When the cubic AlN(110) surface in F$\bar{4}$3m (thickness t = 9.3 Å) is calculated with PBE (remark: doubtful: it includes the strain energy of another functional's geometry), the surface energy σ is 2.28 J/m².